[DFT (r2SCAN)] Al₃Pt₂ (P3̄m1, trigonal), Zn-on-Pt substitution (ZnPt), 3.57% Zn: near-Fermi-level density of states (DOS, window half-width ≈ 0.4 eV) = 0.163 states/eV per atom